{"formula": "Th2Pt2PbSn", "sg": "P-4m2", "xc": "r²SCAN+rVV10", "bulk modulus K [GPa]": 118}
{"formula": "Hg4Zn3BeSe8", "sg": "P1", "xc": "r²SCAN+rVV10", "bulk modulus K [GPa]": 61}
{"formula": "Y2SiBr2", "sg": "P-3m1", "xc": "r²SCAN+D4", "bulk modulus K [GPa]": 25}
{"formula": "Ag2HgGeTe2S2", "sg": "C2", "xc": "r²SCAN+rVV10", "bulk modulus K [GPa]": 42}
{"formula": "YNb3O6", "sg": "Cm", "xc": "GGA-PBEsol", "bulk modulus K [GPa]": 172}
{"formula": "HfZr3Pd2", "sg": "Fd-3m", "xc": "r2SCAN meta-GGA", "bulk modulus K [GPa]": 130}
{"formula": "Ga2PBr3", "sg": "I-42d", "xc": "r2SCAN meta-GGA", "bulk modulus K [GPa]": 19}
{"formula": "HgZn11Ga2Al2S16Cl4", "sg": "P-4", "xc": "r²SCAN+rVV10", "bulk modulus K [GPa]": 38}
{"formula": "AcO(NO3)", "sg": "P-62c", "xc": "r2SCAN meta-GGA", "bulk modulus K [GPa]": 72}
{"formula": "Li6Be2O5", "sg": "C2", "xc": "r2SCAN meta-GGA", "bulk modulus K [GPa]": 94}
{"formula": "RbPtCu5AlAs2", "sg": "P3m1", "xc": "r2SCAN meta-GGA", "bulk modulus K [GPa]": 72}
{"formula": "Ti2Mn3Co", "sg": "P63/mmc", "xc": "r2SCAN meta-GGA", "bulk modulus K [GPa]": 94}